Q: What does MACE-MPA-0 (machine-learned potential) give for Hf substituting for Ti (next to 6 Si, 2 Ti and 4 W) in Ti2WMoSi4 (Pmm2) (1 in 8)?
A: The ΔE_sub is 0.1 eV.

Q: What does PBE give for a S_Br center in gold(I) bromide (AuBr) (#70) (under +2% of biaxial strain in the (110) plane, 1 in 16)?
A: The ΔE_sub is 0.9 eV.

Q: What does PBEsol give for a C_B center (site 2 of 3) in CrAlB3 (#8) (1 in 18)?
A: The ΔE_sub is 1.4 eV.

Q: What does PBEsol give for a N_O center (site 1 of 5) in K2TaNbO6 (#5) (1 in 18) (remark: doubtful: the cells may differ in a second way, such as a distortion that only some of them made, so their differences needn't come from the stated change)?
A: The ΔE_sub is 5.1 eV.

Task: estimate the r2SCAN result for a Pb_Ga center (next to 3 In and 6 La) in In3La3TlGa2 (#143) (1 in 6).
Answer: ΔE_sub 0.0 eV

Q: What does PBE give for Pb substituting for Li in Pd3Li (Pm-3m) (1 in 8)?
A: The ΔE_sub is 0.4 eV.

Q: What does PBEsol give for a Cd_Ga center in ordered Ga0.25Sc0.75N (#25) (1 in 4) (remark: doubtful: it includes the strain energy of another functional's geometry)?
A: The ΔE_sub is 2.1 eV.

Task: estimate the SevenNet-0 (machine-learned potential) result for an In_Sn center in HfSnO4 (#31) (1 in 4).
Answer: ΔE_sub 1.6 eV